Calculations on Si$_{3}$N$_{4}$ (P31c) (α-Si$_{3}$N$_{4}$ structure type, [10$\bar{1}$0] uniaxial tensile loading, transverse and shear stresses relaxed) with RPBE yield a true stress in tension at 1% strain of 3.34 GPa, a true stress in tension at 2.5% strain of 8.39 GPa, a true stress in tension at 5% strain of 16.8 GPa, a true stress in tension at 7.5% strain of 24.9 GPa, a true stress in tension at 10% strain of 32.7 GPa and a true stress in tension at 12.5% strain of 39.5 GPa.

Calculations on the As$_\text{In}$ defect in ordered In$_{0.5}$Al$_{0.5}$P (P$\bar{4}$m2) with G0W0 from r2SCAN + r2SCAN relaxation energies (remark: not converged with the cell's size; not checked against measurements) yield a transition level ε(2+/+) measured from the VBM of 0.78 eV and a transition level ε(+/0) measured from the VBM of 1.18 eV.

Calculations on MoF$_{6}$ on clean monoclinic HfO$_{2}$(001) (molecular adsorption, coverage 0.95 nm⁻²) with r2SCAN+rVV10 (remark: partly dissociated, with a bond stretched by over 18%; the surface is metastable, as it has a lower form; at best metastable, as a reacted form is lower in r2SCAN+rVV10; a bond of the surface opens) yield a min. d(F–Hf), adsorbate F to surface Hf of 2.18 Å, a min. d(Mo–O), adsorbate Mo to surface O of 1.79 Å and a largest Mo-F bond length change, adsorbed minus free molecule of 0.377 Å.

Calculations on the etch step (*O)3Si(OH) + HF(g) + NH3(g) → (*O)3SiF + H2O(g) + NH3(g) (HF replacing OH, with NH3 as the proton's relay) on OH-terminated α-cristobalite SiO$_{2}$(101) (4.9 single silanols/nm²) (cell area 1.63 nm²) with r2SCAN+rVV10 (remark: this method missed its lab check on barriers; a higher saddle may lie on the way; the saddle covers only a later part of the step; the saddle covers only part of the step) yield an E$_{TS}$ − E$_{products}$(ads) of 0.65 eV.

With ωB97M-V//PBE0-D3(BJ), we obtain for the gas-phase reaction Os(CO)4 → Os(CO)3 + CO (remark: this method missed its lab check) a free energy change ΔG for the reaction at 700 K, 1 bar of 80 kJ/mol.

With r2SCAN, we obtain for the Mo$_\text{Zr}$ defect in orthorhombic perovskite PbZrO$_{3}$ (Pbam) (remark: this charge state isn't settled) a nearest-neighbour Mo–O distance, charge state -4 of 2.08 Å and a magnitude of the Mo displacement from its lattice site for defect charge -4 of 0.02 Å.

Calculations on the etch step *GaCl + HF(g) → *GaCl-F + H (on 1 N) (HF splitting its H-F bond) on GaN(0001) with three Cl for every four top Ga atoms (initial Ga site coordination: 3 N at 1.94/1.95/1.97 Å + 1 Cl at 2.17 Å, A$_{cell}$ = 1.05 nm²) with r2SCAN+rVV10 (remark: the polar slab has an unscreened field) yield a ZPVE correction to the adsorption energy before reaction of 0.06 eV and a ZPE correction to the reaction energy (separated reactants → product) of 0.13 eV.

Calculations on an O atom (bonded to 3 Ga; 2.99 Å from the defect) at an O vacancy (charge 0; the missing O was bonded to 3 Ga; nearest metals Ga at 1.5 Å, Ga at 1.5 Å, Ga at 2.0 Å, Ga at 3.2 Å and Zn at 3.3 Å) in amorphous Ga-Zn-O with Ga:Zn = 5:1 with r2SCAN (remark: not checked against measurements; a learned potential made the glass; with the core hole its sign may differ) yield an O 1s XPS binding energy shift (initial-state approximation) referenced to the mean of all O sites in the defect-free film of -0.43 eV and a defect-induced initial-state shift in the O 1s binding energy of the same atom of -0.70 eV.

Calculations on an F atom (bonded to Cl) of intact adsorbed ClF3 on hydroxyl-covered wurtzite-type ZnO(0001) bearing 5.6 bridge-bonded OH groups per square nanometer (areal coverage of 0.92 per square nanometer) with PBEsol ΔSCF on r2SCAN+rVV10 geometries (remark: its lab check passed, but had no case like this; the slab has an unscreened polarization field; partly dissociated, with a bond stretched by over 18%; the slab's own field lowers the top's lines by roughly 0.2 eV against the substrate's; at best metastable, as a reacted form is lower; a bond of the surface opens; less sure, as electrons probably drifted into a level that the hole pulls down) yield a F 1s BE (vs. E$_{vac}$ of the adsorbate-free surface, one-point calibration to experiment) of 688.26 eV.

With LAK on r2SCAN geometries, we obtain for an O atom (bonded to 2 In and 2 Zn at 1.97 to 2.18 Å) in amorphous In-Zn-O with In:Zn = 5:1 (sample 5, generated by quenching, no defect introduced) (remark: such values missed their lab check; a learned potential made the glass; the sign means little, as η is near 1) a ¹⁷O quadrupolar coupling constant C_Q of -1.38 MHz.

Calculations on the band of the Ge-H stretch of GeH bonded to Ge and two Si (one mode per cell) at the reacting site before the step CH3* + H* → CH4(g) (at two bonded surface atoms (Ge-CH3 and Ge-H)) on otherwise H-covered Si(110) (1.3 nm² cell) with r2SCAN+rVV10 yield an average length of the stretching bonds of 1.542 Å and a Cartesian interatomic force constant along the bond of 14.7 eV/Å².

With rev-vdW-DF2 with HSE06 band edges, we obtain for the Ni$_\text{i}$ defect in Al$_{7}$BN$_{8}$ (Cm) (ordered structure, atoms exchanged with the bulk elements) (remark: a lower state may be missing; not checked against measurements) a formation energy ΔE$_{f}$ with the Fermi level at the center of the bandgap of 2.39 eV and a most stable charge state with the Fermi level at midgap of 0.00 e.

Calculations on interstitial H near the interface of SiO2 on 4H-SiC(1-100) (5.6 Å into the 4H-SiC from interface 2, bonded to 1 C at charge +1, bonded to 4 Si at charge -1) with HSE06 (remark: one site in one model) yield a net spin magnetic moment in charge state +1 of 0.00 μB, a shortest bond distance from the H atom, to a neighbouring C, charge state +1 of 1.110 Å and a q$_{IAO}$(H), charge state +1 of 0.27 e.

With HSE06 on r2SCAN geometries, we obtain for an H atom (of a hydroxyl; nearest O at 0.975 and 1.93 Å; its O has Ga at 1.97 Å (which has 5 O), In at 2.22 Å (6 O), In at 2.47 Å (6 O)) at interstitial H (charge +1; as a hydroxyl; nearest metals Ga at 2.4 Å, In at 2.6 Å, Ga at 2.7 Å, Ga at 2.7 Å and In at 3.2 Å) in amorphous In-Ga-Zn oxide (In:Ga:Zn = 3:2:1) (remark: such values missed their lab check, which had only other elements; a learned potential made the glass) a ²H NMR quadrupolar coupling parameter C_Q of 0.267 MHz and an electric-field-gradient (EFG) asymmetry η of 0.09.

Calculations on the O$_\text{As}$-H$_\text{i}$ associate in cubic GaAs (charge +1, spin 1/2, about Cs symmetry, nucleus: Ga with 4 As at 2.45 Å, 3.93 Å from the atom with the most spin, mean of 2 alike) with DD-PBE0 on HSE06 geometries (remark: this charge is never the stable one; the isotropic part lacks core polarization) yield an A$_{iso}$(⁶⁹Ga) of 74.3 MHz and an axial hyperfine coupling constant b of ⁶⁹Ga (with A∥ = a + 2b) of 5.45 MHz.

Calculations on the formation of AlH(CH$_{2}$)(CH$_{3}$) and CHF$_{3}$ from AlH(CH$_{3}$)$_{2}$ and CF$_{3}$ via gas-phase abstraction with r2SCAN-D4//ωB97X-D3(BJ) (remark: the same calculation in ωB97M-V missed its lab check on activation energies) yield an enthalpy of the doublet transition state relative to the separated reactants at 298 K of 14.5 kJ/mol.

With RPBE//rev-vdW-DF2, we obtain for the step CH$_{3}$CH$_{2}$OH* → CH$_{3}$CHOH* + H* on p-cymene-precovered Ru(0001) (0.6 p-cymene/nm²) (1.59 nm² cell, cymene: p-cymene) a barrier height from the adsorbed reactant to the transition state of 0.84 eV and a reverse activation barrier from the separately adsorbed products of 0.67 eV.

With rev-vdW-DF2, we obtain for RhCl(PF3)2(ads) → Rh(PF3)2(ads) + Cl(ads) on Rh(111) at a Zn precoverage of 15.9 nm⁻² (simulation cell of 1.57 nm² in the surface plane) (remark: this method missed its lab check on clean surfaces' barriers) a TS energy vs. gas-phase reactant of -2.50 eV and a TS energy shift, covered minus clean surface, gas-referenced of 0.75 eV.

Calculations on the reaction Mo(NH3)(PF3)4* → Mo(NH3)(PF3)3* + PF3* on Mo/N-terminated β-Mo2N(001) with RPBE//rev-vdW-DF2 (remark: this method puts whole depositions too far uphill) yield a reaction energy for separately adsorbed reactants and products of -0.97 eV.

With transition-state theory on rev-vdW-DF2//r2SCAN+rVV10, we obtain for the etch step (*Ge)2(*GeH)Si(OH) + HF(g) → (*Ge)2SiF(OH) + *GeH2 (HF breaking the Si-Ge dimer bond) on dimerized Si$_{0.5}$Ge$_{0.5}$(100) with OH at the Si end and H at the Ge end of each dimer, on alternating sides of the row (attack on the 2.46 Å bond of the Si with pre-reaction bonds to O (1.66 Å) and Ge (2.39, 2.39, 2.46 Å), in a cell of 1.22 nm²) (remark: r2SCAN+rVV10 missed its lab check on barriers; one random arrangement of the alloy) a log10(r/s⁻¹) for barrier crossing per vacant site from the gas at 1 Torr and 25 °C of -11.3, a log10(r/s⁻¹) for barrier crossing per vacant site from the gas at 1 Torr and 250 °C of -5.2, a log10(r/s⁻¹) for barrier crossing per vacant site from the gas at 1 Torr and 600 °C of -1.9, a log10(k/s⁻¹) for barrier crossing from the adsorbed state at 25 °C of -10.5, a log10(k/s⁻¹) for barrier crossing from the adsorbed state at 250 °C of -0.3 and a log10(k/s⁻¹) for barrier crossing from the adsorbed state at 600 °C of 5.2.

Calculations on an In atom (bonded to 6 O; 2.69 Å from the defect) at interstitial H (charge +1; as a hydroxyl; nearest metals Ga at 2.4 Å, In at 2.7 Å, Ga at 3.0 Å, Zn at 3.1 Å and Ga at 3.4 Å) in amorphous InGaZnO_x (In/Ga/Zn molar ratio 1/4/1) with r2SCAN (remark: not checked against measurements; a learned potential made the glass; without the cell's charged background, about 0.2 eV higher per unit of positive charge; with the core hole its sign may differ) yield an In 1s XPS binding energy shift (initial-state approximation) referenced to the mean of all In sites in the defect-free film of -0.09 eV and a defect-induced initial-state shift in the In 1s binding energy of the same atom of 0.44 eV.

With r2SCAN, we obtain for AlN, layered hexagonal, buckling suppressed by constraint, cation-site dopants Ca (16.7%) and Ti (16.7%) (pinned to the wurtzite polymorph's (0001) surface mesh, biaxial in-plane strain of +2%, cation disorder from a single Al$_{32}$Ca$_{8}$Ti$_{8}$N$_{48}$ SQS) (remark: not checked against measurements) a lattice constant a of 3.319 Å and a c lattice parameter of 4.468 Å.

With RPBE + harmonic transition-state theory on rescaled r2SCAN geometries and vibrations, we obtain for phosphorus hopping between interstitial positions in TaN (P$\bar{6}$m2) (P replacing N at rest, the N atom expelled, fastest in-plane direction of (001), 1 bar PH$_{3}$ + 1 bar H$_{2}$, ideal dilute solution, no compound phase) (remark: not checked against measurements; the small cell strains the interstitial, raising its energy; the small cell strains the saddle, raising its energy; a lower path may have been missed) a log₁₀[Φ/(atoms m⁻¹ s⁻¹)] at 100 °C of -116.9, a log₁₀[Φ/(atoms m⁻¹ s⁻¹)] at 400 °C of -54.5 and a log₁₀[Φ/(atoms m⁻¹ s⁻¹)] at 800 °C of -25.5.

With r2SCAN, we obtain for Zn2SnO4 (P4122) with Sb on 3.12% of the Zn sites (7.7×10²⁰ cm⁻³) (periodic array of neutral dopants, site beside 4 O, at the undoped r2SCAN lattice, site symmetry 2, no spin-orbit coupling) (remark: not checked against measurements) an energy of the lowest split conduction-band-edge level in the doped crystal relative to the undoped edge of -1.330 eV, a Bloch spectral weight of the lowest-lying level of the split CB edge of 26 %, a ΔE of the second-lowest split CBM level (doped minus undoped) of 0.303 eV and a spectral weight (split conduction band edge, 2nd-lowest level) of 72 %.